DFT results

Formula  Symmetry  Case  Theory  Substitution energy [eV]
C15 NbCo₂  Fd3̄m, No. 227  niobium-site lead, 1 of 8 replaced  OFR2  1.50